Computed values

r2SCAN gives tetragonal Th3OsAs2 in P4/nmm a formation enthalpy of -1.13 eV atom⁻¹.
r2SCAN+rVV10 predicts that Li2CaSiO4 in I-42m has a crystallographic density D_x of 3.00 g/cm3, a signed distance to the hull of all other phases (positive above) of -27 meV per atom and a cohesive energy per atom of 5.66 eV atom⁻¹.
r2SCAN predicts that tetragonal Sc4NiPt in I422 has a formation enthalpy of -0.61 eV atom⁻¹.
r2SCAN+rVV10 predicts that rhombohedral PoTe in R3 has a computed min. direct gap of 0.39 eV.